Simulation summary

Within r2SCAN meta-GGA, ordered CaZr0.5Ti0.5O3 in C2/m, monoclinic is found to have a theoretical smallest direct gap of 3.316 eV.
CdPtSn2O6 in Cmmm (at 3 GPa) was studied in PET-OMat-S (machine-learned potential) (remark: without LO-TO splitting), where its highest zone-center phonon frequency equals 696 cm⁻¹.